First-principles data

DFT-PBE gives Hf6Co7Zn16 (Fm-3m) a largest on-site spin moment of 0.710 Bohr magnetons.
DFT-r2SCAN predicts that WC-type VN (remark: doubtful) has a N(E) within ~0.2 eV of E_F of 0.118 states/eV per atom.
DFT-PBE gives Cu1 O3 Pb2 (Immm, orthorhombic) a formation energy per atom of -0.83 eV per atom.
DFT-r2SCAN gives S1 Se3 Ta1 W1 (P3m1, trigonal) (-2% uniaxial strain along [11-20]) a N(E) within ~0.2 eV of E_F of 0.420 states/eV per atom.
DFT (LDA) gives Hf2 N7 Ti3 Zr2 (R3m, rhombohedral) (-0.75% biaxial strain in the (0001) plane) a N(E) within ~0.4 eV of E_F of 0.343 states/eV per atom, an energy difference ΔE with respect to the unstrained lattice of 1.938 meV/atom and a direction-averaged in-plane stress σ_ip (positive for tension) of -3.899 GPa.
DFT-PBEsol predicts that Na3As-type Na3Sb (+0.75% biaxial strain in the (0001) plane) has an a of 5.344 angstrom, a cell length c of 9.420 angstrom, a mass density of 2.719 g cm⁻³, an avg. NN distance r_NN of 3.109 angstrom, a smallest first-neighbour distance of antimony of 3.085 angstrom and a longest Sb bond length in the first coordination shell of 3.465 angstrom. Experimentally, unstrained Na3Sb (DO18, P63/mmc) has a = 5.37, c = 9.52 Å. Experimentally, unstrained Na3Sb (Na3As type, P63/mmc) has a density of 2.67 g/cm³.
DFT-PBE predicts that Nb2 O6 Pb1 Sr1 (P4/mmm, tetragonal) (-1% uniaxial strain along [001]) has a N(E) within ~0.2 eV of E_F of 0.322 states/eV per atom, an energy difference ΔE with respect to the unstrained lattice of 1.272 meV/atom and a σ (uniaxial, tension positive) of -2.643 GPa.
DFT-PBEsol gives La1 Pb2 Ru3 (P6/mmm, hexagonal) a N(E) within ~0.2 eV of E_F of 1.134 states/eV per atom, a spin polarization around the Fermi energy of -13.49 % and a largest on-site spin moment of 0.214 Bohr magnetons.
PET-OMat-S (machine-learned potential) predicts that Ag5Pd3 (I4/mmm) has an elastic stiffness constant C44 of 57.58 GPa.
optB88-vdW predicts that Ti2Pt3SSe9 (P3m1) (remark: doubtful: it includes the strain energy of another functional's geometry) has a formation energy per atom of -0.65 eV per atom.
optB88-vdW gives PdTe2 (P-3m1) a frequency of the lowest Γ-point optical mode (negative values denote imaginary frequencies) of 47.42 cm⁻¹.
DFT-r2SCAN gives LaB2 (P6/mmm) (+3% biaxial strain in the (11-20) plane) (remark: without LO-TO splitting) a highest Γ-point phonon frequency of 728 cm⁻¹.
DFT (LDA) predicts that CrTiCN (Cm) has a N(E) within ~0.4 eV of E_F of 0.557 states/eV per atom and a largest on-site spin moment of 1.240 Bohr magnetons.
WC predicts that Co2 Fe3 Mn1 (P-3m1, trigonal) has a net spin moment of 2.06 μB per atom.
DFT-PBEsol predicts that a nanosheet of Ge2 S1 Se1 (+2% uniaxial strain in its plane, at right angles to a shortest lattice vector) (remark: doubtful) has a cell parameter along the b axis of 4.151 angstrom.
PBE+D3(BJ) gives Bi1 In2 Sb1 Te6 (R3m, rhombohedral) (-1% biaxial strain in the (001) plane) a mean atomic volume of 31.2 Å^3/atom.